Computed values

Calculations on the reaction O-H* + SiH3(NiPr2) → O-SiH3* + HNiPr2 (first ligand exchange) on GaAs(110) surface terminated by one OH per top-layer Ga and one H per top-layer As (A = 1.35 nm² per surface cell) with r²SCAN+rVV10 yield a transition-state interatomic distance of the H–N bond made in the reaction of 1.21 Å, a transition-state interatomic distance of the Si–O bond made in the reaction of 2.28 Å, a R(O-H) in the transition-state geometry, bond broken of 1.28 Å, a R(Si-N) in the transition-state geometry, bond broken of 1.84 Å and a lower bound on the imaginary vibrational wavenumber of the transition state of 878 cm⁻¹. Calculations on Mg at the Σ7 (0001) twist grain boundary in hcp Ru (substituting for Ru, 0.75 solute atoms per nm²) with r²SCAN + Landauer transport (remark: this method missed its lab check on pure metals' clean boundaries; may not be converged) yield a RA_doped − RA_clean of 0.054 fΩ m², a specific resistance of 0.681 fΩ m², a ⟨R⟩, average electron reflection probability of 53.4 % and a Landauer G/A of 0.7849 ×10¹⁵ S/m². With HSE, we obtain for a substitutional nitrogen impurity at the oxygen site complexed with an oxygen monovacancy in cubic scandium(III) oxide (most stable geometry for each charge state) (remark: not checked against measurements) a formation enthalpy change ΔHf of the defect (q = +1, EF = E_VBM) at -1.5% hydrostatic volumetric strain of 61 meV, a formation enthalpy change ΔHf of the defect (q = +1, EF = E_VBM) at +1.5% hydrostatic volumetric strain of -67 meV, a strain-induced change in formation energy of the defect in charge state +1 with the Fermi level at the valence band maximum, most favourable orientation, (001) biaxial strain of -2% of 49 meV, a strain-induced change in formation energy of the defect in charge state +1 with the Fermi level at the valence band maximum, most favourable orientation, (001) biaxial strain of +2% of -67 meV, a formation energy at -1% strain under [110] uniaxial stress relative to the unstrained crystal, charge state +1, energetically most favourable orientation, Fermi level at the valence band maximum of -22 meV and a formation energy at +1% strain under [110] uniaxial stress relative to the unstrained crystal, charge state +1, energetically most favourable orientation, Fermi level at the valence band maximum of -30 meV. With LAK on r²SCAN geometries, we obtain for ZnO (P63mc) with Mn on 2.78% of the Zn sites (1.2×10²¹ cm⁻³) (periodic array of neutral dopants, at the undoped r2SCAN lattice, no spin-orbit coupling) (remark: not checked against measurements) a conduction electron group velocity as a fraction of the undoped band's at the filling level for one electron per dopant atom, corrected for folding by the dopant superlattice of 1, an unfolded conduction-band spectral weight at the Fermi level expected for one electron per dopant of 99 %, a proportion of conduction-band wavefunction weight on Mn sites at EF assuming one electron per dopant of 1.1 % and a replaced-atom character of the undoped conduction band at the energy corresponding to a filling of one electron per dopant of 1.2 %. Calculations on the reaction Zn* + 2 F* + 2 SiCl4(g) → Zn vacancy + ZnCl2(g) + 2 SiFCl3(g) at a top Zn atom (originally bonded to 5 F) on (101) ZnF₂ (surface area of 1.32 nm² per cell) with RPBE//r²SCAN+rVV10 (remark: r2SCAN+rVV10 missed its lab check on which materials etch) yield an overall reaction energy per atom removed of -0.09 eV. Calculations on a substitutional aluminum impurity at the gallium site complexed with a substitutional manganese impurity at the gallium site in wurtzite gallium(III) nitride (charge +1, spin 3/2, about C1 symmetry, nucleus: Ga with 4 N at 1.93 to 2.00 Å, 3.21 Å from the atom with the most spin) with r²SCAN on HSE06 geometries yield a ⁶⁹Ga quadrupole coupling constant of 15.7 MHz and a ∫(ρ↑ − ρ↓) dV over the atom's Voronoi cell of 0.011 electrons. Calculations on an additional gallium atom in the amorphous TiO₂ matrix (EF at midgap) with PBEsol on r²SCAN geometries (remark: not checked against measurements; a learned potential made the glass) yield an equilibrium charge state of 3 e. Calculations on one Ne atom interacting with a free-standing 1H-MoSe₂ monolayer containing one V_Se on its top face with HSE06-D3(BJ) on r²SCAN+rVV10 geometries (remark: r2SCAN+rVV10 missed its lab check on the few such cases measured; bonds of the sheet break open; new bonds form within the sheet; partly strain, at r2SCAN+rVV10's lattice constant) yield a saddle-point energy for passage through the sheet, referenced to the gas phase of 5.88 eV, a permeation barrier measured from the upper-side physisorbed state of 5.94 eV and a height of the highest peak of the crossing energy profile above the well within the opening of 4.04 eV.